Simulation summary

* gas-phase reaction TiBr2 → TiBr + Br: r²SCAN-D4//PBE0-D3(BJ) BDE_298 417.8 kJ/mol
* wurtzite zinc monoxide [P63mc], arsenic incorporated on the oxygen sublattice (As_O), charge -1, no free-carrier scattering, 1e20 defects/cm³: PBEsol (partly with r²SCAN force constants) + T-matrix and Boltzmann transport (remark: the same calculation in r2SCAN missed its lab check on dopants that give free carriers; the longest shear waves are probably too slow) mode-averaged phonon scattering rate at 0.5 THz due solely to defect-induced mass disorder 0.010 ns⁻¹, mode-averaged phonon scattering rate at 1 THz due solely to defect-induced mass disorder 0.16 ns⁻¹
* β-Ga2O3 (C2/m) with Al on 8.33% of the Ga sites (3.2×10²¹ cm⁻³), periodic array of neutral dopants, site beside 6 O, at the undoped r2SCAN lattice, site symmetry m, no spin-orbit coupling: r2SCAN meta-GGA (remark: the same calculation in HSE06 missed its lab check; another form is close in energy, and other methods may prefer it) theoretical doping-induced band gap change between the host-like band edges 0.055 eV
* the aqueous cleavage of the Ge-O bond of Ge(OH)2F-OGe(OH)3 (a cluster model of GeO2) by water, 3 further explicit waters, in pure water, associative path: ωB97M-V/SMD//B3LYP-D4 (remark: this method missed its lab check) electronic energy change from the isolated reactants to intermediate 3 (adduct) -58.1 kJ/mol, electronic energy of the fourth transition structure (breaking of the Ge–O bond) measured from the reactants at infinite separation -44.2 kJ/mol, electronic energy of the post-reaction complex with respect to the separated reactants -54.1 kJ/mol